First-principles data

With DFT (r2SCAN), we obtain for Sb(Fe)⁰ in Fe₃Ca₃Si₂SbO₁₄ [P321] (periodic cell with 46 atoms) (remark: not the ground state) a net μ_spin per cell of 23 μ_B and a largest atomic spin magnetic moment of 3.812 μ_B.
With r²SCAN+rVV10, we obtain for Ga(Ni) (site 1 of 2) in α-MoNiO₄ (1 of 4 replaced) a net μ_spin per cell of 5 μ_B and a largest atomic spin magnetic moment of 1.648 μ_B.
With AM05, we obtain for As(Ge) in LiNbO3-type ZnGeO₃ [R3c] (1 of 8 replaced) a net μ_spin per cell of 0.904 μ_B and a largest atomic spin magnetic moment of 0.205 μ_B.
Calculations on C(O) (4-fold site) in HP-clinoenstatite MgSiO₃ (8.33% C substitution) with DFT-PBEsol yield a net μ_spin per cell of 2 μ_B and a largest atomic spin magnetic moment of 0.932 μ_B.